Calculated properties

crystal & case & method & remark & result \\
\hline
non-crystalline In-Zn oxide of metal composition In:Zn = 5:1 & In atom (bonded to 6 O; 3.82 Å from the defect) (the higher in shift of 2 such) at an O vacancy (charge 0; the missing O was bonded to 3 In; nearest metals In at 2.3 Å, In at 2.3 Å, In at 2.4 Å, In at 2.8 Å and In at 3.2 Å) & DFT-r2SCAN & not checked against measurements; a learned potential made the glass; with the core hole its sign may differ & initial-state In 1s core-level binding energy shift relative to the In average in the defect-free film -0.02 eV; ΔE$_{B}$(In 1s, initial state) with respect to the same site in the defect-free cell 0.25 eV \\
a-In–Ga–Zn–O with cation ratio In:Ga:Zn = 1:2:1 & Ga atom (bonded to 4 O; 3.09 Å from the defect) at interstitial H (charge +1; as a hydroxyl; nearest metals Ga at 2.5 Å, Zn at 2.5 Å, Zn at 2.6 Å, In at 2.8 Å and Ga at 3.0 Å) & LAK on r²SCAN geometries & such values missed their lab check; a learned potential made the glass & ⁷¹Ga QCC (C_Q) -14.0 MHz \\
α-cristobalite SiO$_{2}$ (101) with silanol number α$_{OH}$ = 4.9 nm⁻² (single silanols) & surface O atom (bonded to H and Si, and to Al of the adsorbate; donating an H bond to O; 0.1 Å below the adsorbate-free surface's top heavy atom) beside intact adsorbed AlEt2Cl, at a coverage of 0.61/nm² & r²SCAN+rVV10 & - & O–H bond length 0.99 angstrom; O–Si bond length 1.68 angstrom; surface–adsorbate O–Al bond length 1.94 angstrom; H···A contact length of the donated hydrogen bond (A = O) 1.96 angstrom \\
Si$_{0.5}$Ge$_{0.5}$(100)-(2×1):Cl with one Cl per dimer atom & reacted ZnEt2 (split into C2H5ClZn (with Cl from the slab, on Cl) and C2H5 (on Ge)), at a coverage of 0.82/nm² & r²SCAN on r²SCAN+rVV10 geometries & one random arrangement of the alloy; other products may be lower & ΔVL on adsorption with respect to the adsorbate-free substrate -0.65 eV \\
amorphous In-Ga-Zn oxide (In:Ga:Zn = 2:3:1) & Ga atom (bonded to 4 O; 3.51 Å from the defect) at an O vacancy holding two H (charge 0; as two H on metals; the missing O was bonded to 2 In and 1 Ga; nearest metals Ga at 1.8 Å, In at 2.1 Å, In at 2.5 Å, Ga at 3.0 Å and Zn at 3.0 Å) & DFT-r2SCAN & such values missed their lab check; a learned potential made the glass; the sign means little, as η is near 1 & ⁷¹Ga QCC (C_Q) 12.7 MHz; η$_{Q}$ 0.93 \\
AlN & ($\mathrm{B_{Al}}$–$\mathrm{Ge_{Al}}$) defect complex, charge 0, spin 1/2, about C1 symmetry, nucleus: Al with 4 N at 1.88 to 1.90 Å, 6.12 Å from the atom with the most spin & DD-PBE0 on HSE06 geometries & this charge is never the stable one; rough, as it's sensitive to the k-mesh; the isotropic part lacks core polarization & isotropic component of the aluminum-27 hyperfine interaction 38.1 MHz; ²⁷Al dipolar hyperfine coupling b (A$_{∥}$ = a$_{iso}$ + 2b) 1.12 MHz \\
amorphous indium tin oxide (In:Sn = 1:1 in atomic ratio) with interstitial hydrogen & averaged over sites & HISS & a learned potential made the glass; not checked against measurements & (+1/-1) CTL below the CBM (hydridic H only at charge -1) -1.13 eV \\
bare rutile SnO2(110) & ordered monolayer of the carboxylic acid C13H26O2 (R-COOH → RCOO* + H*, R = dodecyl, H* on a surface anion) & BEEF-vdW on rev-vdW-DF2 geometries & not checked against measurements; sensitive to the slab's thickness; a small difference, which magnifies errors; at one density or more, not every molecule is bonded to the surface; at one density or more, protons moved, so the layer isn't quite the equation's product & differential reaction energy per molecule from 3.11 to 4.66 molecules/nm² (negative = favorable) -1.2 eV \\
Zr-doped Zn$_{2}$SnO$_{4}$ (P$_{4122}$), 25% Zr_Sn, 3.1×10²¹ cm⁻³ & periodic array of neutral dopants, at the undoped r2SCAN lattice, site symmetry 2 & DFT-r2SCAN & not checked against measurements & mean NN distance d$_{NN}$ of Zr 2.108 angstrom; smallest first-neighbour distance around zirconium 2.017 angstrom; max. Zr NN distance 2.202 angstrom; displacement of the Zr atom from its ideal lattice site 0.11 angstrom; avg. NN bond length of the replaced host atom (undoped) 2.076 angstrom \\
a single Ga adatom on bare tetragonal W2N(001), of the β-Mo2N type & - & rev-vdW-DF2 & the surface is metastable, as it has a lower form & shortest adatom–N bond length at the saddle point of the hop with the lowest activation energy 2.29 angstrom; adatom height at the transition state of the easiest hop, relative to the clean surface's outermost atom 1.85 angstrom; Bader charge at the saddle point of the lowest-barrier hop 0.11 e; absolute Hirshfeld spin moment of the adatom at the saddle point of the easiest hop 0.00 Bohr magnetons \\
short-circuited TiN(111)/wz-AlN(0001)/TiN(111) heterostructure with each electrode terminated by its Ti plane & 8 cation planes thick, rock-salt TiN strained to fit the film, abrupt single-domain model, with 1/3 N removed for each outermost cation at its top interface, polarized away from the top interface, planes counted from the interface that the polarization points away from & r²SCAN+rVV10 & not checked against measurements & DOS at the Fermi level in cation layer 1 0.086 per eV per cation; DOS at the Fermi level in cation layer 2 0.0032 per eV per cation; DOS at the Fermi level in cation layer 3 0.00031 per eV per cation; DOS at the Fermi level in cation layer 4 3.3e-05 per eV per cation; DOS at the Fermi level in cation layer 5 2.6e-05 per eV per cation; DOS at the Fermi level in cation layer 6 0.00015 per eV per cation \\
pre-reaction complex of the gas-phase protolysis RhF$_{6}$ + CH$_{3}$CH(CH$_{3}$)OH → Rh(CH$_{3}$CH(CH$_{3}$)O)F$_{5}$ + HF & spin quartet & PBE0-D3(BJ)//ωB97X-D3(BJ) & not checked against measurements & enthalpy minus the summed enthalpies of the isolated reactants, all at 298 K -132.3 kJ mol⁻¹ \\
bare Si(111), with adatoms and rest atoms (2×2) & O atom (bonded to C, and to Si of the surface; accepting an H bond from O) of intact adsorbed acetylacetone (enol), coverage 0.65 per nm² & HSE06 ΔSCF on r²SCAN+rVV10 geometries & not checked against measurements; the real surface's full reconstruction is left out; at best metastable, as a reacted form is lower & shift in oxygen 1s binding energy from that of oxygen bonded to carbon in acetylacetone vapor -0.53 eV \\
surface reaction CH$_{3}$N_ads → CH$_{3}$_ads + N_ads on RuAl(110), Al/Ru termination & - & harmonic transition-state theory on r²SCAN+rVV10//rev-vdW-DF2 & the same calculation in rev-vdW-DF2 missed its lab check on barriers; the slab's lower magnetic state isn't used & log10 k$_{f}$(200 °C) in s⁻¹ -3.0; log10 k$_{f}$(300 °C) in s⁻¹ -0.2; log10 k$_{f}$(400 °C) in s⁻¹ 1.8; common logarithm of the rate constant of the back reaction in s⁻¹ per site, at 300 °C and unit coverages -1.7 \\
Langmuir–Hinshelwood step acac(a) + HCOOH(a) → Hacac(a) + HCOO(a) over Cu(111) & Hacac: acetylacetone (enol), acac: acetylacetonate & r²SCAN+rVV10//rev-vdW-DF2 & the same calculation in rev-vdW-DF2 missed its lab check; no saddle, as the path falls straight to the products; the top lies below the separated reactants or products & activation energy along the proposed path, from separately adsorbed reactants -0.11 eV \\
single B adatom on uncoated MgO(100) & - & transition-state theory on HSE06//r²SCAN+rVV10 with r²SCAN+rVV10's prefactor & the same calculation in r2SCAN+rVV10 missed its lab check on barriers & single-path hopping rate in the most favorable direction at 25 °C 8.4e-11 s⁻¹; single-path hopping rate in the most favorable direction at 100 °C 3.5e-06 s⁻¹; single-path hopping rate in the most favorable direction at 250 °C 0.67 s⁻¹; single-path hopping rate in the most favorable direction at 400 °C 580 s⁻¹ \\